Relaxed structures from a DFT study of Si on P's site at the In core of the perfect 60° dislocation in InP (F-43m)

They can include metastable forms and reference structures, such as a clean host or a free molecule. Learned potentials proposed many of the starting structures, and made any amorphous part.

The defect in the dipole's cell (In288P287Si, charge +1), relaxed in r2SCAN:
576
Lattice="19.6787 -20.5315 -0.9592 23.5939 20.5315 0.4259 0 0 16.707" pbc="T T T"
P 23.929 -3.844 -0.07
In 19.049 -2.973 -0.079
In 26.355 -2.998 -0.065
P 16.701 -3.878 0.028
P 21.712 -7.253 0.117
P 29.101 -7.199 0.132
In 24.123 -6.406 0.085
Si 31.593 -3.534 0.092
P 21.511 -17.534 0.212
In 23.966 -16.655 0.203
P 24.134 -14.091 0.223
In 26.58 -13.255 0.228
P 26.641 -10.674 0.189
In 21.781 -9.815 0.197
In 29.075 -9.794 0.214
In 16.909 -6.419 0.201
In 31.531 -6.171 0.186
P 11.42 -0.638 0.219
In 16.806 -16.682 0.271
P 16.951 -14.127 0.339
In 19.345 -13.241 0.262
P 19.38 -10.683 0.259
In 14.624 -9.855 0.395
P 14.552 -7.323 0.402
In 12.062 -3.088 0.437
In 34.16 -2.884 0.409
P 12.245 -10.717 0.537
In 9.827 -6.621 0.641
P 42.139 -0.465 0.585
In 37.479 0.437 0.618
P 35.038 -0.417 0.696
P 7.412 -7.334 0.767
P 9.803 -4.131 0.805
P 38.005 2.959 0.773
In 5.358 -2.931 0.935
In 33.445 4.057 0.944
In 35.855 7.296 0.892
P 33.439 6.566 1.007
P 6.036 -0.445 1.14
In 1.312 0.466 1.106
P 31.089 3.172 1.077
In 31.016 10.679 1.109
In 8.559 0.396 1.165
P 9.209 2.901 1.194
In 28.659 7.347 1.179
P 28.618 9.873 1.21
In 11.791 3.62 1.281
P 11.771 6.259 1.256
P 26.307 6.424 1.308
In 14.187 7.217 1.321
P 14.207 9.824 1.257
P 21.484 9.812 1.343
In 16.64 10.679 1.325
In 23.88 10.693 1.309
P 16.725 13.259 1.327
P 23.952 13.251 1.347
In 26.344 14.151 1.299
P 16.854 2.956 1.445
In 26.445 3.878 1.363
P 19.112 6.389 1.384
In 21.516 7.251 1.372
In 19.166 14.096 1.367
P 19.408 16.658 1.436
P 26.55 16.701 1.398
In 21.858 17.545 1.44
P 14.916 -0.547 1.47
P 24.103 2.956 1.473
In 19.263 3.826 1.475
In 17.265 0.41 1.63
P 22.157 -0.463 1.722
P 29.282 -0.405 1.736
In 24.529 0.421 1.71
P 20.273 -3.848 2.03
In 22.664 -2.991 1.993
In 31.413 0.828 2.013
P 27.658 -3.794 2.079
In 15.497 -2.997 2.098
In 30.117 -2.9 2.097
P 25.377 -7.241 2.186
In 20.491 -6.401 2.199
In 27.808 -6.372 2.192
In 20.349 -16.66 2.305
P 20.522 -14.101 2.346
In 22.939 -13.23 2.312
P 22.992 -10.665 2.287
P 30.279 -10.722 2.315
In 25.416 -9.814 2.268
P 18.109 -7.274 2.29
P 32.733 -7.177 2.3
P 17.934 -17.573 2.352
In 15.804 -13.241 2.437
In 18.191 -9.824 2.351
P 15.809 -10.7 2.473
In 13.364 -6.488 2.503
In 35.194 -6.377 2.452
P 13.217 -3.966 2.506
P 35.407 -3.8 2.497
In 11.049 -9.916 2.641
In 37.905 -2.999 2.572
P 11.016 -7.406 2.712
P 38.572 -0.489 2.701
In 41.013 0.427 2.681
In 34.049 0.666 2.806
In 6.285 -6.444 2.873
In 8.774 -3.171 2.918
In 36.942 3.913 2.872
P 6.377 -3.909 3.006
P 34.551 3.154 3.011
P 37.011 6.442 2.966
In 32.256 7.368 3.111
P 2.445 -0.426 3.192
In 4.909 0.469 3.224
In 29.916 4.038 3.174
P 32.218 9.883 3.181
P 9.521 -0.731 3.285
P 5.473 2.996 3.25
In 7.983 3.804 3.277
P 8.102 6.384 3.281
P 29.866 6.55 3.254
In 10.567 7.197 3.331
In 27.443 10.722 3.311
In 13.009 10.751 3.335
In 13.565 0.28 3.438
P 13.135 2.85 3.393
P 15.45 6.371 3.426
In 25.11 7.28 3.4
P 17.86 9.812 3.419
P 25.065 9.831 3.391
In 20.279 10.668 3.432
P 27.482 13.262 3.375
In 22.778 14.115 3.443
P 27.634 3.026 3.465
In 15.554 3.79 3.501
In 22.895 3.838 3.549
P 22.731 6.393 3.463
In 17.872 7.238 3.462
P 20.365 13.234 3.453
P 23.015 16.672 3.522
In 25.431 17.591 3.497
P 20.512 2.965 3.582
P 18.537 -0.456 3.76
P 25.746 -0.469 3.84
In 20.916 0.423 3.776
In 28.062 0.514 3.775
P 23.917 -3.846 4.114
In 19.049 -2.972 4.097
In 26.333 -2.991 4.119
P 16.701 -3.878 4.205
P 21.711 -7.255 4.294
P 29.096 -7.184 4.307
In 24.122 -6.407 4.26
P 31.575 -3.569 4.291
P 21.512 -17.533 4.389
In 16.8 -16.686 4.447
In 23.968 -16.653 4.38
P 24.137 -14.088 4.4
In 26.584 -13.251 4.404
In 19.343 -13.243 4.439
P 19.379 -10.685 4.436
P 26.645 -10.666 4.365
In 21.78 -9.816 4.373
In 29.083 -9.793 4.387
In 16.909 -6.419 4.378
In 31.532 -6.219 4.361
P 11.421 -0.637 4.398
P 16.948 -14.13 4.515
In 14.624 -9.855 4.572
P 14.552 -7.323 4.579
In 12.062 -3.087 4.612
In 34.196 -2.911 4.578
P 12.245 -10.717 4.714
In 9.827 -6.62 4.818
P 42.141 -0.465 4.765
In 37.461 0.425 4.79
P 7.412 -7.334 4.944
P 34.994 -0.422 4.867
P 37.997 2.95 4.948
P 9.803 -4.13 4.981
In 5.358 -2.931 5.111
In 33.446 4.057 5.119
In 35.856 7.296 5.069
P 33.439 6.566 5.183
P 6.037 -0.445 5.317
In 8.559 0.395 5.342
In 1.314 0.467 5.284
P 31.087 3.179 5.253
In 31.016 10.68 5.285
P 9.209 2.901 5.371
P 11.771 6.258 5.433
In 28.659 7.347 5.355
P 14.211 9.819 5.437
P 28.618 9.874 5.387
In 11.791 3.619 5.458
In 26.442 3.884 5.547
P 26.305 6.429 5.488
In 14.188 7.212 5.5
In 21.516 7.251 5.548
P 21.485 9.812 5.519
In 16.643 10.676 5.502
In 23.881 10.693 5.485
P 16.728 13.258 5.501
P 23.953 13.251 5.523
In 19.171 14.094 5.545
In 26.345 14.151 5.475
P 14.916 -0.548 5.647
P 16.854 2.956 5.621
P 19.112 6.389 5.56
P 19.412 16.656 5.615
P 26.55 16.701 5.575
In 21.862 17.545 5.618
P 24.101 2.959 5.653
In 19.263 3.826 5.651
In 17.265 0.41 5.806
P 22.152 -0.462 5.901
P 29.31 -0.425 5.893
In 24.521 0.425 5.893
P 20.269 -3.849 6.209
P 27.676 -3.801 6.243
In 22.657 -2.989 6.175
In 31.415 0.846 6.197
In 15.497 -2.997 6.274
In 30.129 -2.905 6.302
In 25.417 -9.814 6.446
P 25.376 -7.241 6.363
In 20.491 -6.401 6.376
In 27.804 -6.378 6.377
P 17.93 -17.573 6.528
In 20.348 -16.66 6.481
P 20.522 -14.101 6.523
In 22.939 -13.23 6.488
P 22.992 -10.664 6.464
P 30.278 -10.72 6.492
In 18.19 -9.825 6.528
P 18.108 -7.275 6.467
P 32.734 -7.166 6.481
In 15.803 -13.242 6.613
P 15.808 -10.701 6.65
In 35.205 -6.39 6.629
In 13.364 -6.488 6.679
P 13.217 -3.966 6.683
P 35.396 -3.811 6.682
In 37.908 -2.999 6.745
In 11.049 -9.917 6.818
P 11.016 -7.406 6.889
P 38.56 -0.488 6.876
In 41.008 0.427 6.856
In 6.285 -6.444 7.049
In 34.044 0.67 6.995
In 36.943 3.913 7.048
In 8.775 -3.171 7.095
P 37.011 6.442 7.143
P 6.378 -3.909 7.183
P 34.552 3.156 7.187
In 32.256 7.368 7.287
P 2.446 -0.427 7.37
In 4.91 0.47 7.401
P 5.474 2.997 7.427
In 29.914 4.041 7.354
P 29.865 6.552 7.431
P 32.218 9.882 7.358
P 9.521 -0.73 7.463
In 7.984 3.804 7.454
P 8.103 6.386 7.458
In 10.568 7.195 7.507
In 13.008 10.747 7.507
In 27.444 10.722 7.487
In 13.566 0.28 7.616
P 13.135 2.849 7.57
P 27.641 3.007 7.635
P 15.452 6.369 7.604
P 22.731 6.394 7.64
In 17.873 7.236 7.639
In 25.109 7.283 7.578
P 17.862 9.81 7.596
P 25.065 9.833 7.568
In 20.281 10.666 7.609
P 20.367 13.232 7.63
P 27.483 13.262 7.552
In 22.78 14.113 7.62
In 15.555 3.788 7.679
In 22.893 3.839 7.728
P 23.017 16.671 7.7
In 25.433 17.59 7.674
P 20.51 2.965 7.76
P 18.534 -0.456 7.937
In 28.078 0.492 7.946
P 25.754 -0.473 8.011
In 20.913 0.424 7.954
P 23.927 -3.845 8.286
In 19.046 -2.973 8.275
In 26.347 -2.993 8.296
In 24.123 -6.407 8.44
P 16.698 -3.879 8.382
P 26.644 -10.667 8.543
P 21.712 -7.254 8.471
P 29.093 -7.187 8.488
In 31.526 -6.226 8.547
P 31.577 -3.572 8.45
P 21.51 -17.533 8.565
In 16.8 -16.686 8.624
In 23.967 -16.654 8.557
P 24.136 -14.088 8.577
In 26.583 -13.251 8.581
In 19.343 -13.243 8.616
P 19.379 -10.684 8.613
In 21.781 -9.816 8.551
In 29.082 -9.797 8.568
In 16.908 -6.419 8.554
P 11.421 -0.638 8.573
P 16.948 -14.13 8.692
In 14.624 -9.856 8.749
P 14.552 -7.324 8.755
In 12.063 -3.088 8.789
In 34.202 -2.903 8.765
P 12.244 -10.717 8.891
P 42.136 -0.465 8.94
In 9.827 -6.621 8.994
P 34.992 -0.419 9.049
In 37.462 0.427 8.971
P 7.412 -7.334 9.121
P 37.996 2.951 9.126
P 9.803 -4.131 9.158
In 35.855 7.296 9.246
In 5.36 -2.931 9.288
In 33.446 4.058 9.297
P 31.087 3.18 9.431
P 33.439 6.566 9.36
P 6.037 -0.445 9.493
In 8.559 0.396 9.519
In 1.311 0.466 9.46
P 9.209 2.902 9.548
In 28.658 7.347 9.534
In 31.016 10.679 9.462
In 11.791 3.619 9.635
P 11.771 6.259 9.61
P 14.21 9.824 9.611
P 28.618 9.873 9.564
In 26.446 3.877 9.716
P 19.113 6.388 9.737
P 26.307 6.423 9.66
In 14.188 7.213 9.675
In 21.517 7.25 9.726
P 21.486 9.811 9.697
In 16.645 10.673 9.679
In 23.881 10.693 9.663
P 23.954 13.25 9.701
P 16.73 13.255 9.681
In 19.173 14.092 9.721
In 26.346 14.15 9.652
P 14.916 -0.548 9.824
P 16.854 2.954 9.799
P 24.102 2.956 9.826
In 19.263 3.825 9.83
P 19.407 16.655 9.79
P 26.552 16.7 9.751
In 21.86 17.544 9.793
In 17.265 0.408 9.985
P 22.154 -0.463 10.074
P 29.311 -0.426 10.072
In 24.526 0.422 10.067
In 22.66 -2.99 10.347
P 20.271 -3.848 10.383
P 27.677 -3.801 10.42
In 31.415 0.848 10.377
P 25.376 -7.241 10.541
In 15.496 -2.998 10.452
In 30.13 -2.904 10.477
P 22.992 -10.664 10.641
In 25.417 -9.814 10.625
P 18.108 -7.275 10.643
In 20.491 -6.401 10.553
In 27.805 -6.378 10.563
P 17.93 -17.573 10.705
In 20.347 -16.66 10.658
P 20.522 -14.102 10.699
In 22.939 -13.23 10.665
P 30.278 -10.721 10.671
In 18.19 -9.825 10.705
P 32.733 -7.164 10.661
In 15.803 -13.241 10.79
P 15.808 -10.701 10.826
In 35.204 -6.391 10.808
In 13.364 -6.488 10.856
P 13.216 -3.966 10.86
P 35.395 -3.812 10.862
In 37.908 -3 10.924
In 11.049 -9.917 10.995
In 41.007 0.427 11.034
P 11.016 -7.406 11.066
P 38.559 -0.488 11.055
In 6.285 -6.445 11.226
In 34.04 0.671 11.183
In 36.944 3.913 11.227
In 8.774 -3.172 11.272
P 37.011 6.442 11.32
P 6.377 -3.909 11.36
P 34.552 3.156 11.365
P 2.446 -0.427 11.544
In 29.917 4.041 11.536
In 32.257 7.368 11.464
P 32.218 9.882 11.535
P 9.519 -0.731 11.639
In 4.91 0.47 11.576
P 5.474 2.997 11.603
In 7.983 3.804 11.631
P 8.103 6.386 11.635
P 29.865 6.552 11.609
P 13.135 2.849 11.746
In 10.568 7.195 11.685
P 25.066 9.829 11.745
In 13.008 10.748 11.685
In 27.443 10.722 11.665
P 27.483 13.261 11.729
In 13.566 0.28 11.793
P 27.639 3.014 11.809
P 15.452 6.367 11.778
P 22.732 6.393 11.817
In 17.873 7.235 11.816
In 25.111 7.278 11.753
P 17.863 9.809 11.773
In 20.281 10.666 11.785
P 20.368 13.231 11.806
In 22.78 14.113 11.796
In 25.435 17.59 11.848
P 20.513 2.964 11.936
In 15.555 3.787 11.855
In 22.896 3.837 11.904
P 23.019 16.67 11.873
P 18.537 -0.456 12.114
In 20.917 0.423 12.131
In 28.074 0.503 12.125
P 25.752 -0.473 12.183
P 23.923 -3.845 12.458
In 19.049 -2.973 12.452
In 26.343 -2.995 12.477
P 21.712 -7.254 12.648
In 24.122 -6.406 12.619
P 16.701 -3.878 12.559
P 31.567 -3.566 12.609
P 21.512 -17.533 12.741
In 23.968 -16.653 12.733
P 26.645 -10.667 12.721
In 21.78 -9.816 12.728
In 29.083 -9.794 12.749
P 29.095 -7.185 12.669
In 16.909 -6.419 12.731
In 31.528 -6.218 12.733
P 11.42 -0.639 12.748
In 16.8 -16.686 12.802
P 24.136 -14.088 12.753
In 26.583 -13.251 12.759
In 19.343 -13.243 12.793
P 19.379 -10.685 12.79
P 16.948 -14.13 12.869
In 14.624 -9.855 12.926
P 14.552 -7.323 12.932
In 12.062 -3.089 12.967
In 34.196 -2.913 12.952
P 12.245 -10.717 13.067
P 42.141 -0.466 13.114
In 9.827 -6.621 13.171
P 34.99 -0.422 13.231
In 37.459 0.426 13.154
P 7.412 -7.334 13.298
P 9.803 -4.131 13.335
P 37.996 2.95 13.304
In 35.856 7.296 13.423
In 5.358 -2.931 13.465
In 33.446 4.058 13.476
P 33.439 6.566 13.537
In 1.314 0.466 13.635
P 31.091 3.172 13.608
In 31.016 10.679 13.639
P 6.035 -0.445 13.67
In 8.557 0.395 13.696
P 9.208 2.901 13.724
In 28.659 7.347 13.711
P 28.618 9.874 13.741
In 11.79 3.618 13.811
P 11.771 6.257 13.786
P 26.307 6.422 13.838
In 14.188 7.209 13.849
P 14.212 9.816 13.783
In 23.881 10.692 13.839
In 26.344 14.151 13.829
In 26.447 3.876 13.895
P 19.113 6.388 13.914
In 21.517 7.25 13.903
P 21.485 9.812 13.874
In 16.643 10.674 13.855
P 23.953 13.25 13.878
P 16.729 13.255 13.859
In 19.172 14.092 13.896
P 26.55 16.701 13.928
P 14.917 -0.547 14.001
P 16.854 2.955 13.976
P 24.104 2.955 14.003
In 19.264 3.825 14.006
P 19.417 16.654 13.962
In 21.865 17.544 13.967
P 29.299 -0.415 14.233
In 17.265 0.409 14.161
In 24.53 0.421 14.242
P 22.157 -0.463 14.252
In 22.664 -2.991 14.525
P 20.273 -3.848 14.56
P 27.68 -3.791 14.581
In 15.497 -2.997 14.628
In 31.412 0.837 14.566
P 25.378 -7.24 14.717
In 20.491 -6.401 14.729
In 27.808 -6.368 14.745
In 30.146 -2.881 14.683
In 20.349 -16.66 14.834
In 22.939 -13.23 14.842
P 22.992 -10.664 14.817
P 30.279 -10.724 14.848
In 25.417 -9.813 14.802
P 18.109 -7.274 14.82
P 32.734 -7.183 14.836
P 17.933 -17.573 14.881
P 20.522 -14.101 14.876
In 18.191 -9.824 14.882
In 15.804 -13.241 14.967
P 15.809 -10.7 15.003
In 13.364 -6.488 15.033
In 35.196 -6.379 14.982
P 13.217 -3.966 15.037
P 35.414 -3.805 15.044
In 37.91 -3.002 15.092
In 11.049 -9.917 15.172
P 11.016 -7.406 15.243
P 38.571 -0.49 15.229
In 41.012 0.427 15.207
In 6.284 -6.444 15.403
In 8.774 -3.172 15.449
In 34.045 0.667 15.371
In 36.943 3.914 15.404
P 6.376 -3.909 15.537
P 34.552 3.156 15.542
P 37.011 6.443 15.497
In 32.257 7.368 15.641
P 2.445 -0.427 15.722
In 29.918 4.039 15.709
P 32.218 9.882 15.712
P 9.519 -0.731 15.815
In 4.909 0.469 15.754
P 5.473 2.995 15.78
In 7.983 3.803 15.807
P 8.102 6.383 15.811
P 29.866 6.551 15.785
In 27.443 10.722 15.841
P 13.135 2.849 15.923
In 10.567 7.195 15.861
In 25.11 7.28 15.93
P 25.066 9.831 15.921
In 13.01 10.747 15.854
P 27.482 13.262 15.906
In 13.565 0.28 15.969
P 27.64 3.012 15.989
In 15.554 3.789 16.032
P 15.45 6.37 15.956
P 22.732 6.393 15.994
In 17.872 7.237 15.993
P 17.86 9.811 15.95
In 20.279 10.668 15.962
P 20.365 13.233 15.984
In 22.778 14.114 15.973
In 25.432 17.59 16.027
P 20.513 2.964 16.113
In 22.896 3.837 16.079
P 23.015 16.671 16.052
P 18.537 -0.456 16.29
In 20.917 0.423 16.306
In 28.079 0.497 16.302
P 25.755 -0.474 16.362
